Calculated properties

Crystal	Space group	System	Functional	Remark	Result
Ag3NO3Se	R3c	Co substituting for Ag, 1 in 12	r2SCAN	doubtful: the moment doesn't fit the electron count, so bands are partly filled on this k-mesh	net spin magnetisation per cell 2.933 μB; maximum local spin moment 2.482 μB
CaTiO3 (calcium titanium trioxide)	Imma	neutral missing Ti atom (VTi), 40-atom supercell	LDA+U	doubtful: the moment doesn't fit the electron count, so bands are partly filled on this k-mesh	net spin magnetisation per cell 3.828 μB; maximum local spin moment 0.575 μB
Cd3ZnSSeTe2	Pm	-	r2SCAN	doubtful: it includes the strain energy of another functional's geometry	heat of formation -0.64 eV per atom
Al2InAs3	Cc	Pb dopant on an Al site (PbAl) (site 1 of 2), 1 of 12 replaced	r2SCAN	doubtful	substitution energy E_sub 2.09 eV
Al15AgNi2Ti3	Cm	-	rev-vdW-DF2	-	theoretical band gap 0.00 eV
PdMg3(11-20) surface	P63/mmc	11.5 Å thick film	HSE06	-	work function 3.81 eV
Ag3SbF12	P-1	-	r2SCAN	-	cell parameter a 5.345 Å; b-axis lattice constant 5.710 Å; c-axis length 7.916 Å
1T-platinum(IV) selenide	-	-	vdW-DF-C09	-	density of states within about 0.4 eV of the Fermi energy 0.258 states/eV per atom
NiMo3	Pm-3n	Co dopant on a Ni site (CoNi), 1 of 8 replaced	r2SCAN	-	cell parameter a 4.856 Å; average bond length at the dopant site (12 nearest neighbors) 2.712 Å; change in average atomic volume -0.050 %
PtSrBa(110) surface	F-43m	15.8 Å thick film	HSE06	doubtful: it includes the strain energy of another functional's geometry	E_surf 0.42 J/m^2
CrClBr2	C2/m	free-standing 2D crystal, 1-layer slab	r²SCAN+rVV10	-	electron affinity (EA) 4.85 eV
SnPdY	P-62m	-	HSE12s	-	density of states within about 0.4 eV of the Fermi energy 0.327 states/eV per atom; modulus of rigidity (Hill average) 46.95 GPa; isotropic Young's modulus in the Voigt–Reuss–Hill (VRH) scheme 122.0 GPa; elastic tensor component C11 165.3 GPa; elastic tensor component C12 57.55 GPa; elastic tensor component C13 85.41 GPa
GaPd2Ba(100) surface	Pmmn	8.7 Å thick film	PBEsol	-	work function 3.21 eV
Mg2Nb2O7	C2/m	(010) surface, 4.4 Å film	HSE06	-	electron affinity (EA) 2.29 eV
Zr2Hf	P-62m	-	MS0	-	density of states within about 0.4 eV of the Fermi energy 0.996 states/eV per atom
SnPb3S4(010) surface	P21/m	8.3 Å thick film	HSEsol	-	theoretical band gap 1.92 eV
spinel zinc gallium oxide	Fd-3m	-	DD-r²SCANH	-	theoretical max. energy gap near EF 5.644 eV; theoretical occupied-unoccupied gap 5.644 eV
BiTe2	C2/m	S dopant on a Te site (STe) (site 3 of 4), 1 of 24 replaced	r²SCAN+D3(BJ)-ATM+SOC	doubtful: it includes the strain energy of another functional's geometry	substitution energy E_sub -0.11 eV
α-silver gallate	R-3m	Sb dopant on an Ag site (SbAg), 1 of 7 replaced	SCAN+rVV10	doubtful	net spin magnetisation per cell 0.291 μB; maximum local spin moment 0.053 μB
Ga2In2IrSr(001) surface	Pmma	21.8 Å thick film	BEEF-vdW	-	work function 3.28 eV
Al8Ag3Y3	C2/m	Ge dopant on an Al site (GeAl) (5-fold site), 1 of 16 replaced	PBEsol	-	density of states within about 0.4 eV of the Fermi energy 0.380 states/eV per atom
Ge11C	C2	-	LDA	doubtful: it includes the strain energy of another functional's geometry	heat of formation 0.32 eV per atom
AgHg2InS4	Cm	(010) surface, 4.1 Å film	HSE06	-	ionisation energy 6.50 eV
GaPt3Fe(010) surface	C2/c	14.5 Å thick film	HSE06	doubtful: it includes the strain energy of another functional's geometry	E_surf 1.91 J/m^2